gas-phase dissociative ionization e⁻ + SiH3(vinyl) → SiH2(vinyl) + H⁺ + 2 e⁻ | PBE0-D3(BJ)//ωB97X-D3(BJ) (remark: not checked against measurements) | thermochemical threshold energy at 0 K 17.25 eV
amorphous InGaZnO4 (a-InGaZnO4), O atom (neighbours Ga at 1.82 Å (which has 4 O), Zn at 1.91 Å (4 O), In at 2.27 Å (6 O); 1.47 Å from the defect) at an O vacancy (charge +2; the missing O was bonded to 1 In and 2 Ga; nearest metals Ga at 1.9 Å, Ga at 2.2 Å, In at 2.3 Å, Zn at 2.8 Å and Zn at 2.9 Å) | DFT (r2SCAN) (remark: not checked against measurements; a learned potential made the glass; without the cell's charged background, about 0.2 eV higher per unit of positive charge; with the core hole its sign may differ) | initial-state O 1s binding-energy shift (relative to its element's mean in the defect-free film) 0.42 eV | initial-state O 1s binding-energy shift (relative to the same atom without the defect) 1.15 eV
AlH(CH3)Cl adsorbed on Al-terminated Al3Ti(110) | detailed balance with unit sticking on rev-vdW-DF2 (remark: this method missed its lab check on binding energies; some starts fell apart, so it may be short-lived) | log10 of the desorption rate constant in s⁻¹ (200 °C) -0.9 | log10 of the desorption rate constant in s⁻¹ (300 °C) 2.3 | log10 of the desorption rate constant in s⁻¹ (400 °C) 4.5
gas-phase ligand exchange Ir(acac)(CO)2 + AlI3 → IrI(CO)2 + Al(acac)I2, acac: acetylacetonate | ωB97X-D3(BJ) | transition-state entropy at 298 K and 1 bar (relative to the separated reactants, singlet path, step 1 of 2) -192.5 J/(mol K) | zero-point contribution to the transition-state enthalpy (relative to the separated reactants, singlet path, step 1 of 2) 1.2 kJ/mol
tetragonal LaAuSb2 (P4/nmm), after r2SCAN structural relaxation | DFT (r2SCAN) (remark: without dispersion, so weakly bound layers or chains may lie too far apart) | ballistic conductance per area (across the (001) plane) 0.0797 ×10¹⁵ S/m² | ballistic conductance per area (across the (100) plane) 0.389 ×10¹⁵ S/m² | ballistic conductance per area (across the (110) plane) 0.331 ×10¹⁵ S/m² | ballistic conductance per area (across the (101) plane) 0.361 ×10¹⁵ S/m² | ballistic conductance per area (across the (111) plane) 0.318 ×10¹⁵ S/m²
substitutional Mn on Al sites at the Al3Sc(111)/O-terminated α-quartz SiO2(0001) coincidence interface, A = 0.87 nm² per solute, coincidence lattice of 3:4 surface meshes, azimuthal rotation 30°, SiO2 strained by 1.7% and 1.7% | DFT-PBEsol (remark: not checked against measurements; an idealized interface, with no sites tried inside the SiO2; the partner has distorted; a lower structure may exist) | segregation energy from a substitutional site in bulk Al3Sc (negative if bound) (most stable site) -0.17 eV
a-InGaZnO (In:Ga:Zn = 4:2:3) with one O atom replaced by F, charge -1, as a fluoride ion, with two electrons trapped near it, with F bonded to Ga at 1.94 Å, Ga at 1.98 Å, Zn at 2.46 Å | DFT (r2SCAN) (remark: a learned potential made the glass; in a larger cell the conduction band may take its electrons) | highest harmonic wavenumber of the defect's atoms, with the host held 428 cm-1 | Bader charge of that F -0.81 e
gas-phase reaction AlMe2(OiPr) + HF → AlMe2F + iPrOH | PBE0-D3(BJ) (remark: not checked against measurements; the reactants first form a complex; the barrier from the reactants' complex may be much higher) | activation enthalpy at 298 K (one step, from separated reactants) -42.4 kJ/mol | activation entropy at 298 K and 1 bar (one step, from separated reactants) -143 J/(mol K)
elementary step CH3NCH* → CH3NC* + H* on β-Mo2N(001) (Mo/N termination) | RPBE//rev-vdW-DF2 (remark: not checked against measurements) | reaction energy (each species adsorbed separately) 0.01 eV
reaction HfI4(cr) = HfI4(g), polymeric chains, space group C2/c, 4 formula units in the primitive cell | r²SCAN-D4//rev-vdW-DF2 (remark: the same calculation in rev-vdW-DF2 missed its lab check on differences between like compounds) | static sublimation energy (no vibrations) 87.5 kJ/mol | sublimation enthalpy at 298 K 82.7 kJ/mol | D4 dispersion part of the static sublimation energy 43.6 kJ/mol
hcp Ru (11-22)[1-100] symmetric tilt grain boundary containing W, area per solute atom of 0.95 nm² | RPBE (remark: only its sign in r2SCAN was checked against measurements) | Rice-Wang change in the work of separation per solute atom (negative if embrittling) (solute left where the cleavage finds it) 0.53 eV
4H-SiC, Be_Si defect, 4H host, defect with net charge -2 on the hexagonal silicon lattice site | DFT-PBEsol | on-site force constant of Be (softest direction) 10.1 eV/Å² | on-site force constant of Be (intermediate direction) 10.7 eV/Å² | on-site force constant of Be (stiffest direction) 10.7 eV/Å²
clean TiN(100) surface, tricarbonyl(trimethylenemethane)ruthenium adsorbed on a full inhibitor layer of HCOOH (bound by HCOOH → CHO2* + ½ H2; 5.6 per nm²), in-plane cell area 1.78 nm² | rev-vdW-DF2//r²SCAN+rVV10 (remark: not checked against measurements) | molecular adsorption energy (negative if bound) -0.46 eV
α-quartz GeO2, As_O defect | DFT (r2SCAN) | unpaired electrons (charge +5) 0.0 | unpaired electrons (charge +3) 0.0 | unpaired electrons (charge +1) 0.0 | unpaired electrons (charge 0) 1 | unpaired electrons (charge -1) 0.0 | local moment on the As atom (charge 0, in its PAW sphere) 0.41 μB
a-InGaZnO (In:Ga:Zn = 5:1:3) with one O atom replaced by Cl, at an O site originally bonded to In at 2.07 Å, Zn at 2.15 Å, In at 2.23 Å, In at 2.34 Å, Fermi level at the conduction band minimum, against ½Cl2 and ½O2 | DFT (r2SCAN) (remark: a learned potential made the glass; not checked against measurements; one site in one model; may include the glass's own relaxation) | formation energy (charge +1) 0.11 eV
hawleyite (CdS), Cu_Cd defect | r²SCAN with HSE06 band edges + a polaron self-interaction correction (remark: this method missed its lab check on levels) | zero phonon line (electron capture at charge 0) 0.66 eV | relaxation energy (electron capture at charge 0) 0.25 eV | mean phonon energy (electron capture at charge 0) 20 meV | lower bound on the Huang Rhys factor (electron capture at charge 0) 12.6 | classical barrier to nonradiative capture (electron capture at charge 0) 0.17 eV | emission width at 300 K (electron capture at charge 0) 0.27 eV
an O vacancy in amorphous In2O3, 180-atom sample no. 5 | r²SCAN + transition-state theory (remark: a learned potential made the glass; not checked against measurements) | log10 of the defect's diffusivity in cm²/s (charge +2, at 100 °C) -16.5 | log10 of the defect's diffusivity in cm²/s (charge +2, at 200 °C) -13.3 | log10 of the defect's diffusivity in cm²/s (charge +2, at 300 °C) -11.2 | log10 of the defect's diffusivity in cm²/s (charge +2, at 400 °C) -9.7
RuO2(110) clean surface, reaction SiMe3(NMe2) → SiMe3* + NMe2* (dissociative adsorption), in-plane supercell area 1.18 nm² | r²SCAN+rVV10 (remark: r2SCAN+rVV10's magnetism here may be an artefact) | Bader charge of the reacting Ru atom at the transition state 1.78 e | Bader charge of the reacting O atom at the transition state -1.10 e | Bader charge of the reacting Si atom at the transition state 2.93 e | Bader charge of the reacting N atom at the transition state -1.23 e
hydroxylated α-Al2O3(0001), with 15.3 bridging OH per nm², reaction (O)2Al(OiPr)* + H2O → (O)2Al(OH)* + iPrOH (co-reactant's ligand exchange; following O-H* + AlMe2(OiPr) → O-AlMe(OiPr)* + CH4 and then O-H* + O-AlMe(OiPr)* → (O)2Al(OiPr)* + CH4; the grafted Al is bonded to one Al, two O and one OH of the surface), 1.37 nm² cell | r²SCAN+rVV10 | length of the new Al-O bond in the product 1.70 Å
aqueous-phase scission of the silicon–germanium bond in SiF3-GeH3 (a molecular model for SiGe) by the F⁻ ion, associative pathway, 3 additional explicit waters, etchant concentration 1 mol/L | DLPNO-CCSD(T)/CBS//B3LYP-D4 plus ωB97M-V/SMD solvation (remark: this method missed its lab check) | Gibbs energy of the reactant complex relative to the separated reactants (25 °C) 38.9 kJ/mol | Gibbs energy of the first intermediate relative to the separated reactants (adduct, 25 °C) -19.3 kJ/mol | Gibbs energy of the second transition state relative to the separated reactants (Si-O forms, 25 °C) 3.3 kJ/mol | Gibbs energy of the second intermediate relative to the separated reactants (adduct, 25 °C) -3.0 kJ/mol | Gibbs energy of the third transition state relative to the separated reactants (Si-Ge breaks, 25 °C) 32.2 kJ/mol | Gibbs energy of the third intermediate relative to the separated reactants (with the bond broken and a new group on the center, 25 °C) 9.0 kJ/mol
initially bare m-ZrO2(-111) after substitution of 1.5 O/nm² by 2 Br per O removed, 1.33 nm² slab cell | r²SCAN+rVV10 | shift of the vacuum level from the unmodified surface (against the potential deep in the slab) 0.77 eV
non-crystalline HfO2 with 6.7 surface OH groups per square nanometer, reaction O-H* + HfCp2Me2 → O-Hf(C5H5)Me2* + CpH (HfCp2Me2 = bis(cyclopentadienyl)dimethylhafnium) at a full inhibitor layer of acetylacetone (enol) (bound by Hacac + OH* → C5H7O2* + H2O; 3.3 per nm²), less one molecule per cell,, 10 Pa gas pressure, 1.19 nm² cell | transition-state theory on r²SCAN+rVV10 (remark: not checked against measurements; from a constrained structure, not a true saddle; one patch of a glass that a learned potential made; with estimated vibrations) | log10 of the prefactor of the reaction from the adsorbed state in s⁻¹ (250 °C) 11.3 | log10 of the rate constant of the reaction from the adsorbed state in s⁻¹ (250 °C) -28.3
cubic ZnO (100) slab model (rock salt, Fm-3m, 5 cation layers, no substrate), nothing adsorbed on either face | r²SCAN+rVV10 (remark: not checked against measurements) | surface energy (mean of both faces) 1.08 J/m2 | energy relative to the bulk wurtzite (P63mc) phase 393.3 meV per cation | energy of the crystal that it was cut from relative to the bulk wurtzite (P63mc) phase 148.0 meV per cation | magnitude of the difference between its faces' vacuum levels 0.01 eV
β-Ga2O3 (C2/m) with Sb on 2.5% of the Ga sites (9.5×10²⁰ cm⁻³), periodic array of neutral dopants, site beside 6 O, at the undoped r2SCAN lattice, site symmetry m, no spin-orbit coupling | HSE06 on r²SCAN geometries (remark: not checked against measurements; the conduction band edge is ill-defined) | shift on doping of the lowest level into which the conduction band edge splits -1.635 eV | spectral weight of the lowest level into which the conduction band edge splits 26 % | shift on doping of the second-lowest level into which the conduction band edge splits 0.348 eV | spectral weight of the second-lowest level into which the conduction band edge splits 73 %
Pt5Al3 (Pbam), r2SCAN structure, axes c < a < b | HSE06 + Boltzmann transport with a constant mean free path (remark: the same calculation in r2SCAN missed its lab check) | ordinary weak-field Hall coefficient at 295 K (negative if electron-like) (field along a) -8.51 ×10⁻¹⁰ m³/C | ordinary weak-field Hall coefficient at 295 K (negative if electron-like) (field along b) -4.85 ×10⁻¹⁰ m³/C | ordinary weak-field Hall coefficient at 295 K (negative if electron-like) (field along c) -3.84 ×10⁻¹⁰ m³/C | ordinary weak-field Hall coefficient at 295 K (negative if electron-like) (averaged over directions) -5.73 ×10⁻¹⁰ m³/C
the reaction AlF* + H* → Al* + HF* on Rh(211) | harmonic transition-state theory on r²SCAN+rVV10//rev-vdW-DF2 (remark: the same calculation in rev-vdW-DF2 missed its lab check on barriers; the slab's lower magnetic state isn't used) | log10 of the forward rate constant in s⁻¹ (200 °C, per site at unit coverages) -9.5 | log10 of the forward rate constant in s⁻¹ (300 °C, per site at unit coverages) -5.5 | log10 of the forward rate constant in s⁻¹ (400 °C, per site at unit coverages) -2.7 | log10 of the backward rate constant in s⁻¹ (300 °C, per site at unit coverages) 12.2
W/TaN/W sandwich with bcc (110) leads and ~10 Å of melt-quenched TaN, lowest-energy of 3 small samples, layers listed bottom to top, close-packed rows parallel | r²SCAN + Landauer transport (remark: this method missed its lab check on sharp joins of pure metals; a learned potential made the glass) | specific resistance 5.57 fΩ m² | mean electron reflection probability 81.7 % | Landauer conductance per area 0.1467 ×10¹⁵ S/m²
pseudomorphic Nb/c-TaN(100) with a clean substrate surface, 2 ML thick | r²SCAN+rVV10 (remark: a soft, vacancy-free slab, unlike the real crystal; the slab's layers can slide, which moves energies by 0.2 eV) | work function 4.22 eV | shortest distance from the first layer to substrate N 2.24 Å | Bader charge per atom of the first layer 0.37 e | magnitude of the top layer's Hirshfeld spin moment per atom 0.01 μB | top layer's d-band centre relative to the Fermi level 0.67 eV
In-Zn-O in the amorphous phase (In:Zn at. ratio 1:3), O atom (neighbours Zn at 1.98 Å (which has 4 O), In at 2.12 Å (5 O), In at 2.13 Å (5 O), In at 2.31 Å (6 O)), defect-free, melt-quenched sample 2 | r²SCAN ΔSCF (remark: not checked against measurements; a learned potential made the glass) | core-level O 1s binding-energy shift (relative to its element's mean in the defect-free film) -0.32 eV
non-crystalline Si4O5N2, reaction Si-N + NH3 → Si-NH2 + H-N of one molecule with one Si-N bond, one representative bond, length 1.71 Å, reacting Si center with 1 O and 3 N neighbors, departing N with 3 Si at 113° and 119° relative to the bond | r²SCAN+rVV10 (remark: this method missed its lab check on reaction energies; a learned potential made the glass; the attacked bond doesn't fully break) | free energy of reaction (each gas at 1 bar, 25 °C) 2.27 eV | free energy of reaction (each gas at 1 bar, 400 °C) 2.90 eV | free energy of reaction (each gas at 1 bar, 900 °C) 3.70 eV
anti-aligned HfS2 bilayer in the AbC AcB registry, site letters run upward through the stack, cations lowercase and anions uppercase | HSE06 on r²SCAN+rVV10 geometries (remark: not checked against measurements) | calculated band gap 2.04 eV
dissociation of adsorbed N2H4 into 2 adsorbed NH2 on Mo(110) at a Cp precoverage of 1.7 nm⁻², slab cell with a surface area of 1.75 nm² | optB88-vdW//rev-vdW-DF2 (remark: not checked against measurements) | reaction energy (each species adsorbed separately) -2.83 eV